Calculated properties

Cr4O4BrCl3, sheet; MACE-MPA-0 (machine-learned potential); enthalpy of mixing from the two-dimensional end members CrOBr and CrOCl of the same structure type: 0.393 meV atom⁻¹